Calculated properties

| Crystal | Space group | Functional | Result |
|---|---|---|---|
| ZnFeP2O7 | P-1 | r²SCAN+U shifted to the HSE06 gap | refractive index at 589 nm approximately along c* 1.70; principal refractive index at 589 nm (22° from b) 1.72; index of refraction at 589 nm along a principal axis tilted 11° from a 1.74 |
| GaIn₂LaBr₆ | R3 | r²SCAN+rVV10 shifted to the HSE06 gap | refractive index perpendicular to the c axis at 589 nm 2.21; index of refraction for c-polarized light (589 nm) 2.15 |
| Ge₂OF₄ | Cc | r²SCAN+rVV10 shifted to the HSE06 gap | index of refraction at 589 nm along a principal axis tilted 56° from a 1.57; n (λ = 589 nm, E at 24° to c) 1.60; RI at 589 nm (along b) 1.61 |
| PaGaTlCl₆ | P3̄1c | r²SCAN+rVV10 shifted to the HSE06 gap | refractive index perpendicular to the c axis at 589 nm 1.83; index of refraction for c-polarized light (589 nm) 1.77 |
| AuRbCsI | R3m | r²SCAN+rVV10 shifted to the HSE06 gap | refractive index perpendicular to the c axis at 589 nm 2.00; index of refraction for c-polarized light (589 nm) 2.02 |
| BaSr2PbO5 | Immm | r²SCAN shifted to the HSE06 gap | RI at 589 nm (along a) 2.04; RI at 589 nm (along b) 2.01; index of refraction for c-polarized light (589 nm) 2.04 |
| Pb₂AgRbBr₆ | R3 | r²SCAN shifted to the HSE06 gap + spin-orbit coupling | refractive index perpendicular to the c axis at 589 nm 2.35; index of refraction for c-polarized light (589 nm) 2.34 |
| In₂CeCsI₆ | R3 | r²SCAN+U shifted to the HSE06 gap | refractive index perpendicular to the c axis at 589 nm 2.02; index of refraction for c-polarized light (589 nm) 2.01 |
| RuBr₄ (ruthenium tetrabromide) | Cmmm | r²SCAN+rVV10 shifted to the HSE06 gap | RI at 589 nm (along a) 3.31; RI at 589 nm (along b) 2.63; index of refraction for c-polarized light (589 nm) 2.70 |
| URh₂K₂Se₆ | C2/m | r²SCAN+rVV10 shifted to the HSE06 gap | RI (λ = 589 nm, ⊥ ab plane) 2.65; principal refractive index at 589 nm (17° from b) 3.40; index of refraction at 589 nm along a principal axis tilted 17° from a 3.58 |
| VZn₂O₄ | C2/m | r²SCAN+U shifted to the HSE06 gap | index of refraction at 589 nm along a principal axis tilted 15° from a 2.18; RI at 589 nm (along b) 2.29; n (λ = 589 nm, E at 40° to c) 2.47 |
| HgSrO₂ | R3̄m | r²SCAN shifted to the HSE06 gap | refractive index perpendicular to the c axis at 589 nm 1.84; index of refraction for c-polarized light (589 nm) 2.20 |